Computed values

Calculations on rhombohedral TeSe2 [R-3m] (temperature: 300) with Boltzmann equation in PET-MAD, on a structure that the potential relaxed and DFT didn't yield a mean lattice thermal conductivity κL at room temperature (BTE, machine learning potential) of 2.34 W/mK, a MLIP-BTE lattice thermal conductivity κL in the best-conducting direction at room temperature of 3.29 W/mK, a smallest principal value of the MLIP-based BTE lattice thermal conductivity tensor at room temperature of 0.43 W/mK, an anisotropy factor κ_lat(max)/κ_lat(min) at room temperature from the BTE with MLIP force constants of 7.67, a κL,avg (300 K, isotopically pure, BTE, MLIP) of 2.35 W/mK and an average phonon broadening relative to mode frequency at room temperature from the BTE with a machine-learning force field of 7.84 %.
With Boltzmann equation in PET-MAD, on a structure that the potential relaxed and DFT didn't, we obtain for orthorhombic Rb2BaSiTe4 [P212121] (temperature: 300) a mean lattice thermal conductivity κL at room temperature (BTE, machine learning potential) of 0.25 W/mK, a MLIP-BTE lattice thermal conductivity κL in the best-conducting direction at room temperature of 0.26 W/mK, a smallest principal value of the MLIP-based BTE lattice thermal conductivity tensor at room temperature of 0.24 W/mK, an anisotropy factor κ_lat(max)/κ_lat(min) at room temperature from the BTE with MLIP force constants of 1.07, a κL,avg (300 K, isotopically pure, BTE, MLIP) of 0.25 W/mK and an average phonon broadening relative to mode frequency at room temperature from the BTE with a machine-learning force field of 6.34 %.
Calculations on cubic Ba2MgWO6 [Fm-3m] (temperature: 300) with Boltzmann equation in PET-MAD, on a structure that the potential relaxed and DFT didn't yield a mean lattice thermal conductivity κL at room temperature (BTE, machine learning potential) of 8.37 W/mK, a MLIP-BTE lattice thermal conductivity κL in the best-conducting direction at room temperature of 8.37 W/mK, a smallest principal value of the MLIP-based BTE lattice thermal conductivity tensor at room temperature of 8.37 W/mK, an anisotropy factor κ_lat(max)/κ_lat(min) at room temperature from the BTE with MLIP force constants of 1.00, a κL,avg (300 K, isotopically pure, BTE, MLIP) of 8.48 W/mK and an average phonon broadening relative to mode frequency at room temperature from the BTE with a machine-learning force field of 1.40 %.
With Boltzmann equation in PET-MAD, on a structure that the potential relaxed and DFT didn't, we obtain for Ca3Sb2O6 [P21/c] (temperature: 300) a mean lattice thermal conductivity κL at room temperature (BTE, machine learning potential) of 1.51 W/mK, a MLIP-BTE lattice thermal conductivity κL in the best-conducting direction at room temperature of 1.81 W/mK, a smallest principal value of the MLIP-based BTE lattice thermal conductivity tensor at room temperature of 1.33 W/mK, an anisotropy factor κ_lat(max)/κ_lat(min) at room temperature from the BTE with MLIP force constants of 1.35, a κL,avg (300 K, isotopically pure, BTE, MLIP) of 1.51 W/mK and an average phonon broadening relative to mode frequency at room temperature from the BTE with a machine-learning force field of 3.26 %.